DFT results

We ran transition-state theory on r²SCAN+rVV10 (no better than guessing on published processes) on the initial uptake of MoCl5 after the inhibitor trimethoxy(propyl)silane (100 Pa; a full layer wherever it stays) on TiN(111) with a monolayer of O occupying the next N sites and an H:O ratio of 1:3 in that layer, versus amorphous SiO2 with 4.1 OH per nm² (precursor at 10 Pa) (remark: this method missed its lab check on sticking probabilities; first steps on ideal surfaces, not a film's selectivity; one patch of a glass that a learned potential made; the slab has a lower form; this approach missed its lab check on selectivity; uptake on SiO2 may be too low; uptake on oxidised TiN is rough) and found that its decimal log of the ratio of uptake rates on oxidized TiN and on SiO2 at 250 °C is 1.0, its decimal log of the ratio of uptake rates on oxidized TiN and on SiO2 at 400 °C is 1.8 and its decimal log of the ratio of uptake rates on oxidized TiN and on SiO2 at 550 °C is 2.2.